DFT results

When Ti3S2Se4 (P3m1) is calculated with DFT-PBE, the density of states within about 0.2 eV of the Fermi energy is 0.285 states/eV per atom.